First-principles data

WGe (No. 198), -1.5% uniaxial strain along [111] by MS-B86bl => density of states N(E) averaged over approximately E<sub>F</sub> ± 0.2 eV 0.598 states/eV per atom
Ti<sub>2</sub>ZrVGe<sub>2</sub> (No. 115), -1.5% biaxial strain in the (001) plane, other dimensions held by SG4 => density of states N(E) averaged over approximately E<sub>F</sub> ± 0.2 eV 0.827 states/eV per atom, strain-induced change in total energy 7.641 meV/atom, ⟨σ<sub>∥</sub>⟩ (tension positive) -4.969 GPa
PdNi<sub>2</sub>AgIn<sub>2</sub> (No. 65) by LDA => density of states N(E) averaged over approximately E<sub>F</sub> ± 0.2 eV 0.592 states/eV per atom
LaZnGa<sub>3</sub> (No. 119) by r²SCAN => density of states N(E) averaged over approximately E<sub>F</sub> ± 0.2 eV 0.238 states/eV per atom, unscreened plasma energy averaged over polarisation directions 3.769 eV, ab-plane unscreened plasma frequency 4.183 eV, ω<sub>p</sub> ∥ c 2.761 eV, ρ × λ (directional average) 25.57 10⁻¹⁶ Ω m², basal-plane ρλ 21.84 10⁻¹⁶ Ω m²